With GAM, we obtain for TiNbRu2 (space group C2/m, monoclinic) a density of states within about 0.4 eV of the Fermi level of 1.132 states/eV per atom.
Calculations on CrTiAs2 (space group P-3m1) (on the lattice of CrHfAs2) with LDA yield a density of states within about 0.4 eV of the Fermi level of 0.730 states/eV per atom and a largest spin moment on one atom of 2.621 μB.
With PBEsol, we obtain for Mg2CdSc6In3 (space group C2/m) a density of states within about 0.4 eV of the Fermi level of 0.891 states/eV per atom.
Calculations on Zr3PdPt2Zn3In3 (space group Imm2, orthorhombic) (at 10 GPa) with vdW-DF2 yield a density of states within about 0.4 eV of the Fermi level of 0.398 states/eV per atom.